Computed values

| Compound | Theory | Remark | Thermodynamic threshold (T = 0 K) [eV] |
|---|---|---|---|
| electron-attachment-induced cleavage of vapor-phase InF2I into neutral InFI and the atomic fluorine anion | PBE0-D3(BJ)//ωB97X-D3(BJ) | not checked against measurements | 1.02 |